Calculated properties

Sc3C [No. 164] | r2SCAN+rVV10 (remark: the magnetic order is undecided) | maximum on-site magnetic moment: 0.50 μB | magnetization: 0.08 T | modulus of the electron spin polarization P(EF): 0.00 % | energy by which FM order is favored over the best competing order: 1 meV per magnetic atom
BaLa2CoO5 [No. 127] | r²SCAN | maximum on-site magnetic moment: 2.43 μB | magnetization: 0.25 T
Hf3Co2In3 [Cmcm] | r²SCAN (remark: the magnetic order is undecided) | maximum on-site magnetic moment: 0.38 μB | magnetization: 0.00 T | modulus of the electron spin polarization P(EF): 0.00 % | energy by which FM order is favored over the best competing order: -1 meV per magnetic atom
Ti3Se4 [P63/m] | r²SCAN | maximum on-site magnetic moment: 0.60 μB | magnetization: 0.00 T | modulus of the electron spin polarization P(EF): 9 % | energy by which FM order is favored over the best competing order: -4 meV per magnetic atom